Computed values

Formula  Space group  Case  Theory  Remark  Result
GaAlBSb3  Cm  -  HSE06  -  mean distance from the Sb site to its first shell of neighbours 2.445 Å
intermetallic ScAu6Zn  Cm  -  HSE06  -  calculated band gap 0.00 eV
cesium nickel fluoride (Cs2NiF5)  P4/mmm  -  PBEsol  -  calculated band gap 0.83 eV
IrBO3  R-3c  -  PBEsol  -  shear modulus (Hill average) 105.9 GPa; Young's modulus (Hill average) 278.3 GPa; elastic constant C11 485.4 GPa; elastic constant C12 214.4 GPa; elastic constant C13 200.6 GPa
intermetallic Ti8Co7Ir  I4/mmm  at 16 GPa  HSE06  -  calculated band gap 0.00 eV
intermetallic SrAu3  R-3m  -  r2SCAN  -  density of states within about 0.2 eV of the Fermi level 0.277 states/eV per atom; mean Fermi velocity 8.177 10⁵ m/s
potassium vanadium chloride (KVCl6)  F-43m  +1% uniaxial strain along [111]  PBEsol  -  calculated smallest direct gap 0.722 eV
titanium tantalum germanide (TiTa2Ge2)  P4/mbm  -  WC  -  density of states within about 0.2 eV of the Fermi level 0.346 states/eV per atom
SnSiP2  I-42d  -  PET-OMAD-S (machine-learned potential)  without LO-TO splitting  top optical phonon 478 cm-1
NaBrF2  R-3m  -1.2% biaxial strain in the (0001) plane  r2SCAN  -  calculated band gap 1.77 eV
PbZn4S3Te2  I4/mmm  -  MACE-MPA-0 (machine-learned potential)  -  lowest optical phonon at the zone centre (negative if imaginary) -128.8 cm⁻¹
Sc4ZrCd5  P4/mmm  -  r2SCAN  -  elastic constant C33 96.66 GPa; elastic constant C44 66.05 GPa; Poisson's ratio (Hill average) 0.295; longitudinal speed of sound in a polycrystal 4.471 km/s; transverse speed of sound in a polycrystal 2.411 km/s; elastic Debye temperature 287.0 K
cesium potassium oxide (CsKO2)  C2/c  -  evGW0@r²SCAN  -  calculated band gap 4.25 eV
intermetallic Co3Ni  P-6m2  at 8 GPa  WC  -  net moment 1.34 μB/atom
Sr3Sc3Ge2NbO14  P321  -  MACE-MPA-0 (machine-learned potential)  -  elastic constant C44 25.07 GPa; Poisson's ratio (Hill average) 0.413; longitudinal speed of sound in a polycrystal 5.196 km/s; transverse speed of sound in a polycrystal 1.998 km/s; elastic Debye temperature 274.9 K
Sr3In2SnGe  Imm2  -  r2SCAN  -  density of states within about 0.2 eV of the Fermi level 0.272 states/eV per atom
potassium scandium indium oxide (K2ScInO4)  P-6m2  +1% biaxial strain in the (0001) plane  HSE06  -  lattice constant a 3.296 Å; lattice constant c 24.43 Å; density 4.362 g/cm³; mean distance to the nearest neighbour 2.329 Å; shortest distance from K to its first shell of neighbours 2.714 Å; longest distance from K to its first shell of neighbours 2.742 Å
MnGe4S5  I4  spins ferromagnetic  CAM-B3LYP  -  largest spin moment on one atom 4.511 μB
intermetallic RhMgIn3  Pm-3m  -  PBEsol+DMFT  -  largest lasting moment of a d shell in the paramagnet 0.022 μB; largest instantaneous moment of a d shell 1.096 μB; mass enhancement of the quasiparticles 1.023
strontium bismuth sulfide (SrBi2S4)  Cmcm  -  MACE-MPA-0+D3(BJ) (machine-learned potential)  -  lowest optical phonon at the zone centre (negative if imaginary) -48.34 cm⁻¹
CdBH5  C2/c  -  HSE06  -  energy of formation 0.05 eV/atom
W2Sn3SSe9  P3m1  -  r²SCAN+rVV10  -  energy of formation -0.32 eV/atom
barium iron platinum oxide (BaFePtO6)  P-31c  spins alternating (0001) planes  PBEsol  doubtful  density of states within about 0.4 eV of the Fermi level 0.521 states/eV per atom; energy relative to the ferromagnetic start 16.25 meV per Fe atom
nickel silver gold selenide (Ni2AgAuSe8)  C2/m  -  optPBE-vdW  -  density of states within about 0.4 eV of the Fermi level 0.475 states/eV per atom